Calculated properties

Ni2SeS in P-6m2, #187 (superlattice with 3/3 periodicity) was studied in PBE, where its mean density of states in a window of roughly ±0.4 eV centred on EF equals 0.755 states/eV per atom.
Sn2SeS in Pmc21, #26 (superlattice with 1/1 periodicity) was studied in r2SCAN, where its theoretical VBM–CBM gap equals 0.8 eV.